Simulation summary

[GGA-PBEsol] Hf3CN2 (#164), zirconium-for-hafnium substitution (ZrHf) (next to 6 N), +0.8% biaxial strain in the (0001) plane (cubic {111}), 8.33% Zr substitution: electronic density of states near the Fermi level (within about 0.4 eV) = 0.275 states/eV per atom
[GGA-PBE] SnC (P3m1), N substituting for C (site 1 of 3), 16.7% N: electronic density of states near the Fermi level (within about 0.4 eV) = 0.220 states/eV per atom